DFT results

[rev-vdW-DF2//r2SCAN+rVV10] β-Si3N4(0001) with F and NH coverages of 6.0 and 6.0 nm⁻², respectively, reaction Si* + F* + HNMe2(g) → Si(NMe2)* + HF(g) at a top Si atom (originally bonded to 3 N and 1 F), simulation cell with a 1.50 nm² cross-section parallel to the surface (remark: not checked against measurements): reaction energy of the ligand's uptake = 0.92 eV